Q: What does r²SCAN0 give for strontium zirconium titanium oxide (Sr2ZrTiO6) (Fm-3m, cubic)?
A: The calculated band gap Eg is 5.0 eV.

Task: estimate the PBE result for AlIn5N6 (P31m).
Answer: calculated band gap Eg 0.2 eV

Task: estimate the LDA result for As2Sc2Se2Zr (Pmmm, orthorhombic) (biaxially strained by +4.5% in the (010) plane).
Answer: calculated band gap Eg 0.0 eV

Q: What does PBE give for indium aluminum arsenide (InAl2As3) (Cm, monoclinic) (in the unit cell of InAl2P3)?
A: The calculated band gap Eg is 1.5 eV.

Q: What does HSE06 give for BrClN2Ti2 (Pmm2, orthorhombic) (biaxially strained by -0.75% in the (001) plane)?
A: The calculated band gap Eg is 1.6 eV.

Task: estimate the rev-vdW-DF2 result for FeCl2 (R-3m) (+1.5% biaxial strain in the (0001) plane).
Answer: calculated band gap Eg 0.0 eV

Task: estimate the HSE06@PBE result for Cd2MgS2Se (P3m1, trigonal) (at 2 gigapascals).
Answer: calculated band gap Eg 1.9 eV

Q: What does TPSS give for ordered Sn0.6Ge0.4 (P4/mbm, tetragonal)?
A: The calculated band gap Eg is 0.0 eV.

Task: estimate the PBE0@PBE result for AsGaLuP (Pmm2, orthorhombic) (biaxially strained by -0.8% in the (010) plane).
Answer: calculated band gap Eg 1.6 eV

Q: What does GFN1-xTB (tight binding) give for a nanosheet of tungsten sulfide (WS2) (ε = +1% along the shortest lattice translation, zero transverse strain)?
A: The calculated band gap Eg is 2.1 eV.

Q: What does r²SCAN0 give for calcium hydride (CaH2) (Fm-3m, cubic) (at 16 gigapascals)?
A: The calculated band gap Eg is 1.4 eV.

Q: What does PBEsol give for Sc3BN4 (C2/m)?
A: The calculated band gap Eg is 0.2 eV.

Q: What does HSE03 give for K5Cl4I (P4/mmm)?
A: The calculated band gap Eg is 4.6 eV.

Q: What does HSE06@PBE give for MgBe2As2 (P-3m1)?
A: The calculated band gap Eg is 1.0 eV.

Q: What does PBEsol give for Ru2Ni intermetallic (P-3m1, trigonal)?
A: The calculated band gap Eg is 0.0 eV.

Q: What does r2SCAN give for a nanosheet of S2Se2TiZr (ε = +2% along the shortest lattice translation, zero transverse strain)?
A: The calculated band gap Eg is 0.5 eV.

Task: estimate the AM05 result for MnP-type GeNi (biaxially strained by +1.6% in the (001) plane).
Answer: calculated band gap Eg 0.0 eV

Q: What does B3LYP give for CK4MoO6 (C2, monoclinic)?
A: The calculated band gap Eg is 2.1 eV.

Task: estimate the GW (G0W0 from PBE) result for ordered Ge0.25Si0.75 (R3m, rhombohedral) ((0001) plane strained biaxially by +3%, remaining dimensions unchanged).
Answer: calculated band gap Eg 1.0 eV

Task: estimate the LAK result for SiGe2 (P-3m1).
Answer: calculated band gap Eg 1.0 eV

Experimentally, unstrained Se (P3121) has a band gap of 1.86 eV.
Q: What does HSE06@PBE give for Se (P3_121, trigonal) ([0001], [11-20] shear strain component = +2.4%)?
A: The calculated band gap Eg is 0.9 eV.

Q: What does HSEsol give for indium gold antimonide (In2Au3Sb5) (R3m, rhombohedral)?
A: The calculated band gap Eg is 0.0 eV.

Experiment gives KTa0.5Nb0.5O3 (alloy) at ambient pressure a band gap of 3.6 eV.
Q: What does HSE06@PBE give for K2TaNbO6 (P4/mmm) (at 4 GPa)?
A: The calculated band gap Eg is 3.5 eV.

In the lab, Si0.5Ge0.5 (alloy, amorphous) shows an optical gap of 1.45 eV (film, hydrogenated a-Si,Ge:H, about 50 at.% Ge, glow discharge, Tauc plot).
Task: estimate the PBE result for zinc-blende SiGe (F-43m).
Answer: calculated band gap Eg 0.6 eV

Q: What does HSE06@PBE give for MgZnIn4O8 (F-43m) (at 6 GPa)?
A: The calculated band gap Eg is 3.2 eV.

Experimentally, HfO4Si (amorphous) has a band gap of 6.0 eV.
Q: What does GW (G0W0 from PBE) give for HfO4Si (R-3m, rhombohedral)?
A: The calculated band gap Eg is 7.0 eV.

Task: estimate the SCAN result for AlCl2CrO2 (Pmm2, orthorhombic).
Answer: calculated band gap Eg 2.2 eV

As measured, Ga0.5In0.5P (alloy, F-43m) has a band gap of 1.9 eV (298 K, direct, random alloy (disordered Ga/In)).
Q: What does LDA give for CuAu-ordered InGaP2 (P-4m2)?
A: The calculated band gap Eg is 1.0 eV.

Task: estimate the PBE0 result for ordered RuGe0.25Si0.75 (R3, rhombohedral) (remark: doubtful: the step to a band edge, which was taken from another method's bands, may not hold here).
Answer: calculated band gap Eg 1.3 eV

Q: What does r2SCAN give for barium hafnium titanium oxide (Ba3HfTiO7) (I4mm, tetragonal)?
A: The calculated band gap Eg is 2.3 eV.

Q: What does AM05 give for PtCu4 intermetallic (R-3m, rhombohedral)?
A: The calculated band gap Eg is 0.0 eV.

Q: What does PBE0@PBE give for a nanosheet of STeW?
A: The calculated band gap Eg is 2.4 eV.